First-principles data

crystal  space group  case  method  remark  energy relative to the R3m phase [meV per atom]
GeC  P42/mnm  -  LAK  -  82.44
AlTe  No. 166  initial space group C2/m  LDA  doubtful: it includes the strain energy of another functional's geometry  3.41
InSe  No. 139  -  r²SCAN+rVV10  doubtful: it includes the strain energy of another functional's geometry  41.77
ordered Cd0.5Zn0.5Te  No. 122  -  TM  -  -17.92